tetragonal In3As2Sb (I-4m2) was studied in GGA-PBEsol, where its volume per atom equals 30.3 Å³/atom.